Simulation summary

Ti4Fe2As3, (010) film, about 11 Å thick ({10-10} on the underlying hexagonal axes), with Hf for the outermost Ti by optPBE-vdW → net spin moment 0.35 μB/atom
MnRu2RhGa2 (C2/m) by HSE12s (remark: not the ground state) → net spin moment 0.60 μB/atom
tetragonal IrUSi3 (I4mm), (100) facet, 6.2 Å thick layer by MS0 → net spin moment 0.51 μB/atom
orthorhombic Ni5PtFe2 (Pbam) by PBEsol → net spin moment 1.18 μB/atom
tetragonal CuDySb2 (P4/nmm) by WC → net spin moment 1.17 μB/atom
UCrO4 (P21/c) by HSE06 → net spin moment 0.67 μB/atom
cubic Fe2HfGe (Fm-3m), (110) facet, 4.2 Å thick layer by r2SCAN → net spin moment 0.95 μB/atom
hexagonal Ga3MnLa3Ge2 (P-62m), (10-10) facet, 6.2 Å thick layer by HSE06 (remark: not the ground state) → net spin moment 0.45 μB/atom
tetragonal Pt2CoZr (I4/mmm) by v2-sregTM → net spin moment 0.41 μB/atom
GdYSc2O6 (Pmn21) by HISS → net spin moment 0.70 μB/atom
monoclinic Bi2RuNaO6 (P21/c) by r2SCAN (remark: not the ground state) → net spin moment 0.30 μB/atom
orthorhombic CoMo5Nb6 (Immm), (001) facet, 6.7 Å thick layer by r2SCAN → net spin moment 0.16 μB/atom
CrSeBr (Pmmn), sheet, 2 layers by rVV10 → net spin moment 1.00 μB/atom
monoclinic TbHO2 (P21/m), (010) facet, 3.6 Å thick layer by PBEsol → net spin moment 1.50 μB/atom
tetragonal WMoHfO9 (P4mm) by HSE06 → net spin moment 0.17 μB/atom
tetragonal NiCoMo2 (I4/mmm), (100) facet, 3.7 Å thick layer by SCAN+rVV10 → net spin moment 0.51 μB/atom
tetragonal Ir2V (I41/amd), (001) facet, 11.5 Å thick layer by r2SCAN → net spin moment 0.18 μB/atom
trigonal CrTl2NaCl6 (P-3m1), (11-20) facet, 13.8 Å thick layer by r2SCAN+rVV10 → net spin moment 0.30 μB/atom
monoclinic NiCdPd10 (C2/m) by r2SCAN+rVV10 → net spin moment 0.30 μB/atom
orthorhombic FeMo3Nb4 (Pmmm) by PBEsol → net spin moment 0.04 μB/atom
Fe3B2 (P4/mbm) by LDA → net spin moment 0.97 μB/atom
tetragonal VHoO4 (I41/amd) by r2SCAN → net spin moment 0.67 μB/atom
monoclinic TaTiO4 (P2/c) by optB88-vdW → net spin moment 0.16 μB/atom
trigonal CuCo2Ti3 (P-3m1), (10-10) facet, 14.5 Å thick layer by LDA → net spin moment 0.00 μB/atom